{"compound": "elementary step CH3NC(CH3)O* + * → CH3C(O)NCH2* + H* on Ni(111)", "method": "rev-vdW-DF2", "remark": "this method missed its lab check", "E_TS − E_IS, with the adsorbed reactant as initial state [eV]": 0.67}
{"compound": "gaseous As(NH2)", "system": "name: amidoarsenic", "method": "PBE0-D3(BJ)//ωB97X-D3(BJ)", "remark": "not checked against measurements", "anion VDE [eV]": 0.70}
{"compound": "gas-phase reaction TiCl3(SH) → TiCl3 + SH", "method": "r2SCAN-D4//PBE0-D3(BJ)", "remark": "not checked against measurements", "enthalpy of bond dissociation at 298 K [kJ/mol]": 295.1}
{"compound": "OH-terminated α-cristobalite SiO2(101) bearing 4.9 single Si–OH groups per square nanometer", "system": "C atom (in a molecule with no bond to the surface; bonded to 3 H and N; one of 2 alike) of intact adsorbed HNMe2, coverage 0.61 × 10¹⁴ cm⁻²", "method": "HSE06 ΔSCF on r2SCAN+rVV10 geometries", "remark": "not checked against measurements", "core-level C 1s binding-energy shift (relative to C bonded to 3 H and N in gaseous HNMe2) [eV]": -0.08}
{"compound": "TiO2:Mg,Ta (rutile, 4 Mg_Ti + 8 Ta_Ti in 12 f.u.)", "system": "lowest arrangement found, stress-free, space group P42/mnm, the ideal rutile cell's axes a ≤ b, single domain at 0 K and fixed strain", "method": "GGA-PBEsol", "remark": "the same calculation in r2SCAN+rVV10 missed its lab check; undoped rutile TiO2 comes out much too soft", "secant permittivity along c between ±1 MV/cm": 32.0, "field-induced polarization at 1 MV/cm along the c axis [μC/cm2]": 2.74, "stored energy density at 1 MV/cm along the c axis [J/cm³]": 1.37}
{"compound": "pristine bixbyite In2O3(111) surface", "system": "ligand transfer O* + TiF4 → O-TiF3* + F*, which hands F to a top In atom (originally bonded to 5 O), in-plane supercell area: 1.78 nm2", "method": "transition-state theory on ωB97M-V//r2SCAN+rVV10", "remark": "not checked against measurements; a higher saddle may lie on the way; the ligand ends on another atom", "log10 of the kinetic constant in s⁻¹ for the adsorbed molecule passing over the barrier at 150 °C": 8.0, "log10 of the kinetic constant in s⁻¹ for the adsorbed molecule passing over the barrier at 250 °C": 9.1, "log10 of the kinetic constant in s⁻¹ for the adsorbed molecule passing over the barrier at 350 °C": 9.9}
{"compound": "Gd,F-codoped polar orthorhombic Hf0.5Zr0.5O2 (Pca2₁) with Gd on 6.25% of cation sites and F on 3.12% of anion sites", "system": "zero stress, one Hf15Zr15Gd2O62F2 SQS supercell, coherent switching path through the t-phase", "method": "r2SCAN+rVV10", "anion switching displacement relative to the cations (mean) [Å]": 0.564, "effective charge of an anion over its travel [e]": -1.89}
{"compound": "an O vacancy with added 2 H near the interface of amorphous Al2O3 on bixbyite In2O3(001)", "system": "0.1 Å into the amorphous Al2O3 from interface 1", "method": "HISS", "remark": "one site in one model; shallow levels aren't counted; the passivant doesn't stay bonded at the defect; the defect moves or rebonds away from this site; includes a wider rearrangement of the stack", "stable defect charge q over the entire band gap of bixbyite-type In2O3 [e]": 4}
{"compound": "gaseous PH(iPr)", "system": "name: hydrido(isopropyl)phosphorus", "method": "binary-encounter-Bethe (BEB) theory on Hartree-Fock orbitals with an ωB97M-V threshold", "remark": "not checked against measurements", "total electron-impact ionization cross section at 10 eV [Å²]": 0.212, "total electron-impact ionization cross section at 12 eV [Å²]": 0.746, "total electron-impact ionization cross section at 15 eV [Å²]": 1.95, "total electron-impact ionization cross section at 20 eV [Å²]": 4.66, "total electron-impact ionization cross section at 30 eV [Å²]": 8.57, "total electron-impact ionization cross section at 50 eV [Å²]": 11.6}
{"compound": "As(O)H⁺ (rearranged) + H + 2e⁻ channel in the electron ionization of gas-phase As(O)H2", "method": "CCSD(T)//ωB97X-D3(BJ)", "remark": "not checked against measurements", "minimum energy thermochemically required for the reaction at 0 K [eV]": 9.81}
{"compound": "gas-phase reaction Mo(MeCp)(CO)(NO) + SiH3OH → MoH(OSiH3)(MeCp)(CO)(NO)", "system": "second reactant: a molecular model of a lone silanol, in its smallest model; surface modeled: silica", "method": "ωB97X-D3(BJ)", "entropy of reaction at 298 K and 1 bar [J/(mol K)]": -178.8, "ΔZPVE from reactants to products [kJ/mol]": 0.1}
{"compound": "(001) face of bare monoclinic WO3", "system": "ordered monolayer of the carboxylic acid C19H38O2 (R-COOH → RCOO* + H*, R = octadecyl, H* on a surface anion), 3.69 molecules/nm², 2 per cell", "method": "optB88-vdW on rev-vdW-DF2 geometries", "remark": "not checked against measurements; protons moved, so the layer isn't quite the equation's product", "SAM formation energy per molecule vs the unfunctionalized surface and gas-phase precursor (negative if exothermic) [eV]": -3.50}
{"compound": "gas-phase dissociative ionization e⁻ + PO(OMe) → PO + OCH3⁺ (rearranged) + 2 e⁻", "method": "ωB97M-V//ωB97X-D3(BJ)", "remark": "not checked against measurements", "minimum energy thermochemically required for the reaction at 0 K [eV]": 11.50}
{"compound": "β-Si3N4", "space_group": "P63/m", "system": "vacancy of N, on the N site with 3 Si neighbours at a mean 1.73 Å, net spin 0 μB at charge +1 and 1 μB at charge 0", "method": "r²SCAN", "remark": "the carrier changes its orbital on the way; such barriers missed their lab check, and real ones can be far lower", "Marcus activation energy for electron capture by the defect in charge state +1 [eV]": 0.72, "ΔE_b for hole capture, q = 0 (classical, from potential energy curves along the configuration coordinate) [eV]": 0.58, "Marcus activation energy for hole capture by the defect in charge state 0 [eV]": 0.33}
{"compound": "amorphous InGaZnO4 (cooled at 3 K/ps)", "system": "Ga atom (with a share of the trapped electrons; neighbours O at 1.85, 1.88 and 1.96 Å; nearest metal In at 2.64 Å; 2.63 Å from the defect) at interstitial H (charge -1; as a hydroxyl; nearest metals Ga at 2.4 Å, Zn at 2.6 Å, Ga at 2.6 Å, In at 2.7 Å and In at 2.9 Å)", "method": "HSE06 on r2SCAN geometries", "remark": "such values missed their lab check; a learned potential made the glass; metals trap two of the electrons, and in HSE06 such forms are almost never as stable as charge +1; includes a lasting rearrangement of the glass", "⁷¹Ga QCC (C_Q) [MHz]": 23.5, "asymmetry parameter of the nuclear quadrupole interaction": 0.69}
{"compound": "hydroxylated β-Ga2O3(010) surface with 5.8 terminal and 5.8 bridging OH groups per nm²", "system": "S atom (in C2H5S; bonded to C, and to Ga of the surface; accepting an H bond from O) of the adsorbed product of the step OH* + EtSH → SEt* + H2O, coverage 0.73 × 10¹⁴ cm⁻²", "method": "r2SCAN ΔSCF on r2SCAN+rVV10 geometries", "remark": "not checked against measurements; the product may have lower forms", "S 2p3/2 binding energy shift vs. S bound to H and C in gaseous EtSH [eV]": -2.35, "initial-state part of the S 2p3/2 shift (relative to S bonded to H and C in gaseous EtSH) [eV]": -0.37, "final-state (screening) part of the S 2p3/2 shift (relative to S bonded to H and C in gaseous EtSH) [eV]": -1.98}
{"compound": "gas-phase reaction Al(CH3CH(CH3)O)(CH3)2 + Si(OH)3(Si(OH)3) → Al(Si(OH)3)(CH3)2 + Si(OH)3(OCH(CH3)2)", "system": "second reactant: a molecular model of an oxygen vacancy, which is an Si-Si bond; surface modeled: silica", "method": "PW6B95-D3(BJ)//ωB97X-D3(BJ)", "remark": "not checked against measurements; another of the model's groups binds in the highest saddle, which may lie too low", "298 K enthalpy of the transition structure for elementary step 2 of 2 on the singlet PES relative to infinitely separated reactants [kJ/mol]": -38.0}
{"compound": "gas-phase dissociative ionization e⁻ + SbEtCl2 → SbCl2⁺ + C2H5 + 2 e⁻", "method": "B2GP-PLYP-D3(BJ)//ωB97X-D3(BJ)", "remark": "not checked against measurements", "minimum energy thermochemically required for the reaction at 0 K [eV]": 10.65}
{"compound": "pair of neutral S and K atoms in vacuum", "system": "most stable electronic state found, E = 0 for the dissociated atoms", "method": "scalar-relativistic MP2", "remark": "not checked against measurements", "interaction energy ΔE_int at 1 Å [eV]": 83.63, "interaction energy ΔE_int at 1.1 Å [eV]": 53.51, "interaction energy ΔE_int at 1.2 Å [eV]": 34.84, "interaction energy ΔE_int at 1.3 Å [eV]": 23.27, "interaction energy ΔE_int at 1.4 Å [eV]": 16.02, "interaction energy ΔE_int at 1.5 Å [eV]": 11.30}
{"compound": "product complex for the gas-phase abstraction reaction InCl3 + SiH3 → InCl2 + SiH3Cl", "system": "S = 1/2", "method": "ωB97X-D3(BJ)", "distance between the In and Cl atoms whose bond is broken in the reaction [Å]": 2.83, "MBO of the In–Cl bond that breaks in the reaction": 0.24, "r(Si–Cl) for the bond made in the reaction [Å]": 2.10, "silicon-chlorine bond order from Mayer analysis for the bond that the reaction forms": 0.95}
{"compound": "(100)-oriented TiO2/SnO2 superlattice in the rutile structure", "system": "1 and 1 cation planes in turn, stress-free, space group Cmm2, the ideal rutile cell's axes", "method": "DFT-LDA", "remark": "the same calculation in r2SCAN+rVV10 missed its lab check; the cell is polar, so this may be a frozen ferroelectric's response; undoped rutile TiO2 comes out much too soft", "soft-mode frequency ω_s in the a direction [cm-1]": 237, "wavenumber of the soft transverse optical phonon polarised along b [cm-1]": 237, "frequency of the c-polarised soft phonon [cm-1]": 108, "soft-mode fraction of the ionic dielectric constant along a": 0.32, "soft-mode fraction of the ionic dielectric constant along b": 0.32, "relative weight of the soft mode in the phonon part of the permittivity (E ∥ c)": 0.71}
{"compound": "second transition state in the aqueous cleavage of the Si-O bond of SiF-O at a corner of the cube Si8O12, whose other corners bear H (a cluster model of SiO2) by H3PO4", "system": "3 further explicit waters, etchant at 1 mol/L, associative path; at this point: Si-O breaks and H transfer", "method": "B3LYP-D4/C-PCM", "silicon–oxygen separation along the bond to the leaving group [Å]": 1.953, "imaginary frequency magnitude [cm-1]": 222}
{"compound": "the gas-phase dissociation ZnCl(OiPr)⁻ → ZnCl + OiPr⁻", "method": "ωB97M-V//ωB97X-D3(BJ)", "remark": "not checked against measurements", "D(0 K) [eV]": 2.63}
{"compound": "Ni_Mo point defect in suspended monolayer 2H-MoSe2", "method": "rev-vdW-DF2", "remark": "such values missed their lab check", "(+/0) charge transition level above the VBM [eV]": 0.11, "(+/0) charge transition level below the CBM [eV]": 1.38, "(+1/0) transition level referenced to vacuum [eV]": -5.42, "(0/-) charge transition level above the VBM [eV]": 0.92, "(0/-) charge transition level below the CBM [eV]": 0.57, "(0/-1) transition level referenced to vacuum [eV]": -4.61}
{"compound": "CH3O* on Al/Co-terminated CoAl(110)", "system": "periodic surface cell of 0.91 square nanometres", "method": "optB88-vdW//rev-vdW-DF2", "remark": "not checked against measurements; the surface itself rearranges; at best metastable in rev-vdW-DF2", "adlayer formation energy per adsorbate at 13.2 nm⁻², from CH4(g), H2O(g) and H2(g) [eV]": 0.74}
{"compound": "AlPd", "space_group": "No. 198", "system": "Al self-interstitial", "method": "GGA-PBEsol", "remark": "the same calculation in r2SCAN missed its lab check on diffusion in compounds; its lowest form is Al on Pd's site plus Pd interstitial", "barrier height for migration [eV]": 0.11, "diffusion activation energy Q, E_f + E_m, stoichiometric composition at 300 °C [eV]": 3.95}
{"compound": "substitutional N on the O site in amorphous In-Ga-O (In:Ga = 2:1)", "system": "O site, original bond lengths 1.90 Å (Ga) and 2.14, 2.20, 2.43 Å (In)", "method": "DD-PBE0", "remark": "a learned potential made the glass; not checked against measurements, and a related check on crystals missed; a single hole may be bound too weakly; one site in one model", "correlation energy U including structural relaxation [eV]": -0.23}
{"compound": "gas-phase dissociative electron attachment e⁻ + Zr(OiPr)2 → Zr(OiPr) + OiPr⁻", "method": "PBE0-D3(BJ)//ωB97X-D3(BJ)", "remark": "not checked against measurements; a ground state's spin is unsure", "minimum energy thermochemically required for the reaction at 0 K [eV]": 3.34}
{"compound": "the gas-phase dissociative electron attachment e⁻ + AlCl2(PH3) → AlCl(PH3) + Cl⁻", "method": "CCSD(T)//ωB97X-D3(BJ)", "remark": "not checked against measurements", "minimum energy thermochemically required for the reaction at 0 K [eV]": -0.12}
{"compound": "stack of α-In2Se3-type In2S3 (fourfold side down), α-In2Se3-type In2S3 (fourfold side down) and α-In2Se3-type In2S3 (fourfold side up) (bottom to top) in AbBcA BcCaB CbAaC stacking", "system": "site letters run upward through the stack, cations lowercase and anions uppercase", "method": "optB86b-vdW", "remark": "not checked against measurements; rough, as the gap is nearly or fully closed", "energy of the valence band top measured from the vacuum level above [eV]": -5.563, "conduction-band minimum (CBM) measured from the upper-surface vacuum level [eV]": -5.574}
{"compound": "beta-silicon carbide", "system": "Fe incorporated on the C sublattice, neutral, off-site Fe, vacancy–interstitial-like, defect concentration 1×10²⁰ cm⁻³", "method": "PBEsol (partly with r2SCAN force constants) + T-matrix and Boltzmann transport", "remark": "the same calculation in r2SCAN missed its lab check; may not be converged in the phonon mesh; from a small supercell, whose images affect the defect strongly; rough, as a distortion around the defect is nearly unstable", "thermal conductivity (lattice part, 200 K) [W/(m K)]": 182, "thermal conductivity (lattice part, 400 K) [W/(m K)]": 126, "thermal conductivity (lattice part, 600 K) [W/(m K)]": 97.6}
{"compound": "Ti on Hf's site in free-standing monolayer 1T-HfSe2", "method": "HSE", "remark": "such sites, shapes and spins missed their lab check", "total magnetic moment (spin only) in charge state -1 [Bohr magnetons]": 1, "distance from Ti to the nearest Se atom, charge state q = -1 [Å]": 2.62, "Bader charge of the Ti atom in charge state -1 [e]": 1.66}